First-principles data

Q: What does RPBE//rev-vdW-DF2 give for B–H bond scission in adsorbed BH to give adatoms on oxygen-precovered Mo(110) (8.0 O atoms/nm²) (lateral cell area: 1.12 nm²) (remark: not checked against measurements)?
A: The reaction energy relative to isolated adsorbed species, without coadsorbate interactions is 0.22 eV.